We ran vdW-DF-C09 on Cd3SnS2TeSe in Pmm2 (remark: doubtful: it includes the strain energy of another functional's geometry) and found that its energy of mixing ΔE_mix (reference states: Cd3SnS2Se2 and Cd3SnS2Te2, both in space group Pmm2) is 6.543 meV atom⁻¹.
When As substituting for Se (next to 2 Pb and 4 Sn) in PbSnSe2 in P-1 (1 in 12) is calculated with PBEsol, the computed E_LUMO − E_HOMO is 0.000 eV.
We ran r2SCAN on a neutral F interstitial in RuWO5 in Pmma (28-atom cell) and found that its maximum atomic displacement in the host lattice is 0.385 angstrom.
We ran r²SCAN+SOC on Chevrel-phase Mo6BiSe8 and found that its electronic DOS in a window of about ±0.4 eV centered on the Fermi energy is 0.439 states/eV per atom.
We ran vdW-DF2 on the (001) facet of Mg2GeO4 in Fddd (5.4 Å film) (remark: doubtful: it includes the strain energy of another functional's geometry) and found that its surface energy is 0.98 J m⁻².
We ran PBEsol on Sc3Zr3MnSb2 in P-62m (remark: doubtful: it relaxed to a cell whose proportions differ from the given one's by over 8%) and found that its C13 is 63.99 GPa, its C33 is 96.25 GPa, its C44 is 58.49 GPa, its highest spin moment of any atom is 0.764 Bohr magnetons and its Poisson's ratio ν_H in the Hill approximation is 0.319.
When Nb2WMo2S10 in Cm is calculated with r²SCAN+D3(BJ), the unit-cell parameter a is 12.19 angstrom, the lattice constant b is 3.247 angstrom, the c-axis length is 14.44 angstrom, the ρ is 5.324 g cm⁻³, the mean distance to the closest neighbouring atom is 2.411 angstrom and the lattice parameter β (conventional cell) is 105.8 degrees.
We ran HSE06 on the (0001) facet of IrPt3Sb8 in R-3 (11.2 Å film) and found that its vacuum work function is 4.58 eV.
When the (100) surface of LaCuS2 in Pnma (7.2 Å film) is calculated with SevenNet-l3i5 (machine-learned potential), the surface energy is 0.48 J m⁻².
When a Co substitutional on Ni in ordered PdNiGe0.5Si0.5 in P4mm (1 in 8) is calculated with r²SCAN+rVV10, the electronic DOS in a window of about ±0.4 eV centered on the Fermi energy is 0.184 states/eV per atom.
When ordered InAl0.5Ga1.5NAs2 in P1 is calculated with r2SCAN (remark: doubtful: it includes the strain energy of another functional's geometry), the energy of mixing ΔE_mix (reference states: InAl2NAs2 and InGa2NAs2, both in space group Cm) is 6.800 meV atom⁻¹.
We ran r²SCAN+rVV10 on the (010) facet of MgMnBi2S4Cl2 in C2/m (5.7 Å film) (remark: not the ground state) and found that its net magnetic moment μ is 0.50 μB per atom.
We ran MS2 on Mo4InGeC2 in P-6m2 and found that its electronic DOS in a window of about ±0.4 eV centered on the Fermi energy is 0.575 states/eV per atom.
We ran LDA on the (100) facet of Ag3Sn in Imm2 (4.7 Å film) (remark: doubtful) and found that its vacuum work function is 4.51 eV.
When a neutral Cd-on-Sn antisite in ordered CdSn0.5Si0.5O3 in R3 (40-atom cell) is calculated with GW (G₀W₀@r²SCAN), the computed E_LUMO − E_HOMO is 1.500 eV.
When a neutral In vacancy in Ca3InN3 in P63/m (28-atom cell) is calculated with PBEsol (remark: doubtful), the computed maximum bandgap in the neighbourhood of the Fermi energy is 0.528 eV.